Computed values

Crystal & Space group & Case & Functional & Remark & Defect formation energy [eV] \\
\hline
InNH5OF4 & P-1 & neutral F vacancy (site 3 of 4), 24-atom cell, from the pure elements & hybrid DFT (HSE06) & doubtful: it includes the strain energy of another functional's geometry & 5.45 \\
MgPt6Pd & Fm-3m & neutral Pt vacancy, 32-atom cell, from the pure elements & DFT (r2SCAN) & doubtful & 1.56 \\
TiScSr$_{2}$O$_{6}$ & C2/m & neutral native oxygen interstitial (O$_{\mathrm{i}}$), 30-atom cell, from the pure elements & MACE-MPA-0 (machine-learned potential) & - & 0.42 \\
ScYCSe & R3m & neutral scandium antisite on the yttrium site (ScY), 64-atom cell, from the pure elements & r²SCAN+SOC & doubtful: it includes the strain energy of another functional's geometry & 0.15 \\
AlSr$_{3}$O$_{4}$H & I4/mcm & neutral vacant strontium site (VSr) (10-fold site), 36-atom cell, from the pure elements & r²SCAN+D4 & - & 8.84 \\
MoPd6Zn & P4/mmm & neutral Mo vacancy, 32-atom cell, from the pure elements & DFT (r2SCAN) & - & 1.07 \\
Hg$_{2}$SnCs$_{2}$Te$_{4}$ & P$\bar{1}$ & neutral vacant mercury site (VHg), 36-atom cell, from the pure elements & SevenNet-l3i5 (machine-learned potential) & - & -0.07 \\
Bi$_{4}$Pb$_{7}$Se$_{13}$ & P$\bar{1}$ & neutral interstitial copper (Cu$_{\mathrm{i}}$), 48-atom cell, from the pure elements & MACE-MPA-0 (machine-learned potential) & - & 0.41 \\
SnSi$_{2}$Ge$_{3}$ & Pmm2 & neutral vacant germanium site (VGe) (site 6 of 6), 24-atom cell, from the pure elements & SOGGA11 & doubtful: it includes the strain energy of another functional's geometry & 2.19 \\
Mo$_{4}$S$_{7}$Te & Cm & neutral vacant molybdenum site (VMo) (site 4 of 4), 24-atom cell, from the pure elements & r²SCAN+D3(BJ) & - & 5.05 \\
Zn$_{2}$Pb$_{3}$S$_{2}$Te$_{3}$ & Cm & neutral vacant tellurium site (VTe) (site 2 of 3), 30-atom cell, from the pure elements & hybrid DFT (HSE06) & - & 1.65 \\
SnClBr & Pnma & neutral vacant bromine site (VBr), 24-atom cell, from the pure elements & DFT (r2SCAN) & doubtful: it includes the strain energy of another functional's geometry & 2.90 \\